Calculated properties

crystal  symmetry  case  theory  plasma energy of the free electrons [eV]
Ga₂Ni  Fm3̄m, no. 225  wavelength: 800, thickness: 10  PBE, from the optical spectrum  8.16
Sn₄Ba₃F₂  I4/mmm, no. 139  -  r2SCAN+rVV10, from the optical spectrum  5.42
Rh₆MgP₄  P6̄m2, no. 187  wavelength: 633, thickness: 10  PBE, from the optical spectrum  2.62
Pd₂B  P3̄m1, no. 164  -  r2SCAN, from the optical spectrum  6.96
Sn₂AgLi₂  I4₁/amd, no. 141  -  r2SCAN, from the optical spectrum  4.46
Nb₂BaO₅  I4̄m2, no. 119  -  r2SCAN, from the optical spectrum  3.95
Cu₂Li₃P₂  P4̄m2, no. 115  -  r2SCAN, from the optical spectrum  4.60
Pd₄Y₃  R3̄, no. 148  -  r2SCAN, from the optical spectrum  2.95
Rh₂Nb₃Li₁₉Te₅  P4mm, no. 99  wavelength: 633, thickness: 10  r2SCAN, from the optical spectrum  2.11
LiTe₂  P3̄m1, no. 164  -  r2SCAN, from the optical spectrum  5.89
Ti2Ta2S5  R3m  -  r2SCAN+D4, from the optical spectrum  1.87
BaPd2Al2  P4/nmm  wavelength: 532, thickness: 10  PBEsol, from the optical spectrum  4.69
GaCuMg  Pnma, no. 62  -  r2SCAN+rVV10, from the optical spectrum  5.85
Li3Tl5Sb  P63/mcm  -  r2SCAN, from the optical spectrum  4.71
Hf₂BaS₄  P2/m, no. 10  -  r2SCAN, from the optical spectrum  3.79
HfTa12O29  I-4m2  -  r2SCAN, from the optical spectrum  3.28